Simulation summary

| Formula | Space group | System | Method | Remark | Result |
|---|---|---|---|---|---|
| NbSi2 | Cmcm | - | r²SCAN+SOC | - | density of states N(E) averaged over approximately E_F ± 0.2 eV 0.379 states/eV per atom |
| ZrTaN2 | P-6m2 | - | PBE | - | density of states N(E) averaged over approximately E_F ± 0.2 eV 0.375 states/eV per atom; average v_F 4.410 10⁵ m/s; Voigt–Reuss–Hill shear modulus 163.6 GPa; Hill-averaged Young's modulus 412.4 GPa; c11 536.9 GPa; c12 173.6 GPa |
| NbW2PdSi5 | Cm | using the NbW2GeSi5 cell parameters | PBE | - | density of states N(E) averaged over approximately E_F ± 0.2 eV 0.471 states/eV per atom |
| WMoRu6 | P-6m2 | -2.25% uniaxial strain along [1-100] | r2SCAN | - | density of states N(E) averaged over approximately E_F ± 0.2 eV 0.983 states/eV per atom |
| HfWN2 | P-6m2 | (0001) in-plane biaxial strain of +1.2% | PBE | - | density of states N(E) averaged over approximately E_F ± 0.2 eV 0.351 states/eV per atom; average v_F 2.746 10⁵ m/s; strain energy E_s 5.160 meV/atom; mean in-plane stress (negative in compression) 6.240 GPa |
| Zr2FePt3 | R-3m | +5.4% shear strain between [0001] and [1-100] | PBEsol | doubtful | density of states N(E) averaged over approximately E_F ± 0.2 eV 0.990 states/eV per atom; maximum spin magnetic moment on a single atom 2.311 Bohr magnetons; strain energy E_s 10.96 meV/atom |
| MgLa2BiO6 | R-3 | under an applied pressure of 8 GPa | r2SCAN | - | density of states N(E) averaged over approximately E_F ± 0.2 eV 0.428 states/eV per atom |
| Cd3BN3 | P4/mmm | uniaxial [100] strain of -1% | r2SCAN | - | density of states N(E) averaged over approximately E_F ± 0.2 eV 0.076 states/eV per atom; strain energy E_s 0.699 meV/atom; stress along the uniaxial loading direction (positive for tension) -1.635 GPa |